[DFT-r2SCAN] monoclinic Zn2Sn2As3Sb [C2], -1.6% biaxial strain in the (001) plane: volume = 26.3 Å³/atom
[optB88-vdW] orthorhombic NbAu5 [Cmmm]: volume = 18.0 Å³/atom
[PET-OMAD-S (machine-learned potential)] tetragonal Pt2AgAu5 [I4/mmm]: volume = 16.3 Å³/atom
[WC] orthorhombic Ga2STe2 [Imm2]: volume = 28.4 Å³/atom